Simulation summary

[r2SCAN+rVV10] 2×1-reconstructed Si(001) with all other surface sites terminated by H, reaction Si3H8(g) → Si3H7* + H* (dissociative adsorption) at the two atoms of one dimer (bare Si and bare Si), periodic cell with a 2.36 nm² cross section (remark: its k-points omit Γ, so the gap may be too wide): highest occupied level of the slab (before the step, relative to vacuum) = -5.15 eV, lowest unoccupied level of the slab (before the step, relative to vacuum) = -3.98 eV
[r2SCAN+rVV10] α-cristobalite SiO2(101) slab with 4.9 surface NH2 sites per nm², reaction N-H* + SiCl4 → N-SiCl3* + HCl (first ligand exchange), periodic cell with a 1.63 nm² cross section (remark: the surface is metastable, as it has a lower form): highest occupied level of the slab (before the step, relative to vacuum) = -5.93 eV, lowest unoccupied level of the slab (before the step, relative to vacuum) = -0.50 eV, highest occupied level of the slab (after the step, with any gaseous product gone, relative to vacuum) = -6.29 eV, lowest unoccupied level of the slab (after the step, with any gaseous product gone, relative to vacuum) = -0.99 eV